Calculated properties

InGaZnO4 in the amorphous state, O atom (neighbours Ga at 1.87 Å (which has 3 O), In at 2.12 Å (6 O), In at 2.21 Å (6 O); 3.26 Å from the defect) at an O vacancy holding one H (charge 0; as H on metal; the missing O was bonded to 2 Ga and 1 Zn; nearest metals Zn at 1.8 Å, Ga at 1.9 Å, Ga at 1.9 Å, Zn at 3.2 Å and In at 3.3 Å) by r²SCAN (remark: a learned potential made the glass; it may ionize in a larger cell; this form is never the stable one in HSE06) => Ns↑ − Ns↓ in the atom's PAW sphere 0.006 electrons, p-orbital spin population in the atom's PAW sphere 0.029 electrons